Computed values

Task: estimate the r²SCAN ΔSCF on r²SCAN+rVV10 geometries result for a surface O atom (bonded to W of the adsorbate; accepting an H bond from O; 0.7 Å above the adsorbate-free surface's top heavy atom) beside the adsorbed product of the step O-H* + WCl5 → O-WCl4* + HCl on hydroxylated monoclinic HfO2(-111) surface (2.3 terminal OH/nm², 2.3 bridging OH/nm²) (coverage 0.76 per nm²) (remark: its lab check passed, but had no case like this; the product may have lower forms).
Answer: core-level O 1s binding energy (from the vacuum level of the adsorbate-free surface, calibrated to one measured line) 536.23 eV, core-level O 1s binding-energy shift (relative to the substrate's own line) 1.03 eV, initial-state part of the O 1s shift (relative to the substrate's own line) 1.26 eV and final-state (screening) part of the O 1s shift (relative to the substrate's own line) -0.23 eV

Task: estimate the ωB97M-V/SMD//B3LYP-D4 result for H3PO4-mediated hydrolytic cleavage of the Si–H bond of Si(OH)3-H in water (3 further explicit waters, etchant at 1 mol/L, associative path) (remark: this method missed its lab check).
Answer: Gibbs energy barrier at 25 °C (largest rise from the reactants or any minimum reached first) 105.2 kJ/mol, log10 of the Eyring rate per bond in s⁻¹ (25 °C, 1 mol/L of etchant) -5.6 and log10 of the second-order Eyring rate constant per bond in L mol⁻¹ s⁻¹ (25 °C, dilute limit) -5.6

Task: estimate the PBE0-D3(BJ)//ωB97X-D3(BJ) result for the gas-phase protolysis SiH2ClN(CH3)2 + HCl → SiHCl2N(CH3)2 + H2.
Answer: reaction enthalpy at 298 K -86.6 kJ/mol

Q: What does optB88-vdW//rev-vdW-DF2 give for the reaction Al(EtCp)(CH3)2* → Al(CH3)2* + (EtCp)* on Al-terminated Ni2Al3(10-11) (remark: this method puts whole depositions too far uphill; an adsorbate's ring lies on the surface, and has nearly left its metal)?
A: The reaction energy (each species adsorbed separately) is -0.47 eV.

Q: What does RPBE on r²SCAN+rVV10 geometries give for one Fe atom on free-standing monolayer 1T-SnS2 with two S vacancies, one in each face and as close as they can be (remark: the same calculation in r2SCAN+rVV10 missed its lab check; a lower state that displaces an atom of the sheet isn't counted)?
A: The energy relative to an adatom on the pristine sheet (at its deepest site) is -0.53 eV.

Task: estimate the RPBE on r²SCAN geometries result for the molybdenum recoil atom in MoS2 (2H polytype, bonded to 6 S, 150-atom cell at 0 K, at r2SCAN+rVV10's lattice, kicked along [-0.32 1 -0.68 -0.47], 16° from pointing at a bonded neighbour, on a line that passes 0.7 Å from the S atom 2.3 Å ahead, one trajectory after a recoil of 22.6 eV) (remark: not checked against measurements).
Answer: potential energy over the perfect crystal's (at the trajectory's highest frame) 18.19 eV

Task: estimate the r²SCAN molecular dynamics result for one impact of a neutral 25 eV Ar atom on β-Si3N4 (0001) with surface densities of 6.0 Si–H and 6.0 NH per square nanometre (incident along the normal, on a line that passes 0.10 Å from H 0.6 Å above the top and 0.53 Å from N 0.2 Å below the top, slab at 0 K) (remark: not checked against measurements; a longer run might end differently; one trajectory, not a mean).
Answer: number of the slab's bonds left broken 0.00

Task: estimate the RPBE//r²SCAN+rVV10 result for the reaction Zr* + 4 F* + 4 CH3COOH(g) → Zr(CH3COO)4(g) + 4 HF(g) at the added Zr atom (originally bonded to 6 F) on β-ZrF4(100) with one extra ZrF4 unit (1.54 nm² cell) (remark: r2SCAN+rVV10 missed its lab check on which materials etch).
Answer: overall reaction energy per atom removed 1.33 eV

Q: What does r2SCAN give for a free-standing wire, 0.86 nm across and running along [0001], of trigonal Cu2Al3 (P-3m1, #164) (20 atoms per repeat, as Al12Cu8)?
A: The density of states at the Fermi level is 0.262 states/(eV atom).

Task: estimate the r²SCAN+rVV10 with HSE06 band edges result for interstitial W in Al4Sb3As (P-43m) (an ordered alloy) (remark: a lower state may be missing).
Answer: zero phonon line (hole capture at charge 0) 0.79 eV, relaxation energy (hole capture at charge 0) 0.10 eV and emission width at 300 K (hole capture at charge 0) 0.17 eV

Task: estimate the r²SCAN with a full core hole result for an O atom (neighbours Ga at 1.81 Å (which has 3 O), Ga at 1.85 Å (4 O), Zn at 1.92 Å (3 O); 2.54 Å from the defect) at an O vacancy (charge 0; the missing O was bonded to 3 Ga and 1 Zn; nearest metals Ga at 1.6 Å, Ga at 1.7 Å, Ga at 2.1 Å, Zn at 2.4 Å and Ga at 3.1 Å) in amorphous oxide of Ga and Zn in the atomic ratio 1:2 (remark: such values missed their lab check; a learned potential made the glass).
Answer: shift of the onset of the O K-edge absorption (relative to the same atom without the defect) -0.61 eV and shift of the centroid of the O K-edge absorption (relative to the same atom without the defect) -0.04 eV

Task: estimate the transition-state theory with Eckart tunneling on PW6B95-D3(BJ)//ωB97X-D3(BJ) result for the gas-phase addition MoOCl4 + HCOOH → Mo(HCOO)(OH)Cl4 (remark: not checked against measurements; may be far slower at low pressure).
Answer: log10 of the rate constant in cm³ molecule⁻¹ s⁻¹ (100 °C, high-pressure limit) -28.0, log10 of the rate constant in cm³ molecule⁻¹ s⁻¹ (200 °C, high-pressure limit) -25.1, log10 of the rate constant in cm³ molecule⁻¹ s⁻¹ (300 °C, high-pressure limit) -23.2 and log10 of the rate constant in cm³ molecule⁻¹ s⁻¹ (400 °C, high-pressure limit) -21.8